Simulation summary

Crystal, Symmetry, Case, Method, Remark, Result
tetragonal Cu2Sc3Zn, "P4/mmm, no. 123", "Pd replacing Cu, 12.5% Pd", MS-PBEl, -, electronic density of states near the Fermi level (within about 0.4 eV) 0.698 states/eV per atom
triclinic Ag2BeS3SnTe, "P1, no. 1", -, PET-OMat-S (machine-learned potential), -, S-wave velocity of the polycrystalline material 1.965 km/s; ΘD (elastic) 228.4 K
hexagonal TiGe2 (titanium digermanide), "P6222, no. 180", "(11-20) surface plane, 10.6 Å film", r²SCAN, -, work function 3.99 eV
(11-20)-oriented β-tantalum heminitride surface, -, 10.5 Å film, r²SCAN, -, electronic density of states near the Fermi level (within about 0.2 eV) 0.538 states/eV per atom
tetragonal AuCu2La2, "P4/mbm, no. 127", "Zn replacing Cu, 1 in 12", r2SCAN+rVV10, doubtful: it includes the strain energy of another functional's geometry, substitutional energy -0.06 eV
rhombohedral BeS3Te2Zn4, "R3m, no. 160", "Ag replacing Zn (site 3 of 4), 6.25% Ag", LDA, "doubtful: the moment doesn't fit the electron count, so bands are partly filled on this k-mesh", total magnetic moment per cell 0.559 μ_B; largest local magnetic moment (spin contribution) 0.076 μ_B
(110)-oriented tetragonal NiRu4Y5 surface, "P4/mmm, no. 123", 9.5 Å film, r2SCAN+rVV10, -, work function 3.66 eV
rhombohedral Bi2LaO6Sc, "R3, no. 146", "P replacing O (site 2 of 2), 1 in 24", HSE06, doubtful: two programs disagree under PBEsol, substitutional energy 4.96 eV
Te6TiZr2, -, "neutral Ti on the Zr site in a sheet, 27-atom cell", PBEsol, doubtful, electronic density of states near the Fermi level (within about 0.4 eV) 0.406 states/eV per atom
tetragonal CaCl2CsH, "P4/mmm, no. 123", -, HSE06, -, C44 15.21 GPa; Hill-averaged Poisson ratio 0.244; polycrystalline longitudinal sound velocity 3.975 km/s; S-wave velocity of the polycrystalline material 2.313 km/s; ΘD (elastic) 252.0 K
triclinic F12MnTa2, "P-1, no. 2", "two-dimensional crystal, 1 layer", SOGGA, -, magnetic moment per atom 0.33 μB per atom
(001)-oriented pyrite palladium dinitride surface, -, 7.3 Å film, vdW-DF-C09, doubtful: it includes the strain energy of another functional's geometry, surface energy σ 0.17 J/m²
(10-10)-oriented rhombohedral Al3Pd4Zr surface, "R-3m, no. 166", 3.8 Å film, PBEsol, -, work function 3.91 eV
rhombohedral Fe3Ga2, "R-3m, no. 166", -, PET-OMat-S (machine-learned potential), -, atomic volume 12.7 Å³/atom
tetragonal CdSb2Si, "I-42d, no. 122", -, HSE06, -, computed direct band gap 0.882 eV; harmonic mean of the directional hole effective masses 0.117 m₀
tetragonal Al3CuRu2, "P4/mmm, no. 123", -, mBEEF, -, computed band gap 0.00 eV
orthorhombic AuNi2Ta, "Fmmm, no. 69", -, BEEF-vdW, -, electronic density of states near the Fermi level (within about 0.4 eV) 0.815 states/eV per atom
monoclinic Br4CaTl2, "C2/m, no. 12", -, PBEsol, -, E_f -1.45 eV/atom
Ni2AuZn, P4/mmm, "neutral Zn-on-Au antisite, 32-atom cell", r²SCAN, -, average outward displacement of the defect's nearest neighbors -0.048 Å; largest host-atom relaxation distance 0.066 Å
monoclinic BiIO3Te, "P21/c, no. 14", "Sb replacing Bi, 1 in 4", r2SCAN+D3(BJ), -, substitutional energy 0.46 eV
monoclinic CdI3, "C2, no. 5", "neutral interstitial Ar atom, 32-atom cell, Cd-rich", r2SCAN+rVV10, doubtful: it includes the strain energy of another functional's geometry, formation energy E_f 0.31 eV
(110)-oriented tetragonal CN3Zr4 surface, "P4/mmm, no. 123", 11.5 Å film, r²SCAN, -, mean nearest-neighbour distance 2.246 Å; vertical distance between the film's topmost and bottommost nuclei 9.413 Å; shortest interatomic distance 2.168 Å
orthorhombic GeRhY, "Pnma, no. 62", -, r2SCAN+SOC, doubtful: it includes the strain energy of another functional's geometry, E_f -1.06 eV/atom
rhombohedral Br2Sr2Te, "R-3m, no. 166", "neutral Te on the Br site, 35-atom cell, from the pure elements", BLYP+D3, doubtful: it includes the strain energy of another functional's geometry, formation energy E_f 3.30 eV